## Si, O_Si, charge state -1, 1 unpaired electron, off-center O, resembling a vacancy-interstitial pair
DFT-HSE06 results
remark: from a small supercell, whose images affect the defect strongly
distance r(O–Si) to the 2 nearest Si atoms adjacent to O or to its site before relaxation: 1.67 Å
O–Si stretching force constant for the 2 nearest Si atoms among the neighbors of O and of its initial site: 17.8 eV/Å²
d(O–Si) for the 3rd–4th closest Si atoms among the neighbours of O and of its original site: 3.04 Å
stretching constant k(O–Si) for the 3rd–4th nearest Si among atoms neighboring O or its starting site: 0.8 eV/Å²

## beta-Si₃N₄, Oᵢ, defect charge of -2
DFT-r2SCAN results
d(O–Si) for the 2 closest Si atoms: 1.76 Å
O–Si stretching force constant for the 2 nearest Si neighbors: 8.3 eV/Å²
d(O–N) to the closest N atom: 2.27 Å
O–N stretching force constant for the nearest N atom: 11.3 eV/Å²
O–N distance to the 2nd nearest N atom: 2.41 Å
k_stretch(O–N) for the 2nd closest N atom to O: 7.2 eV/Å²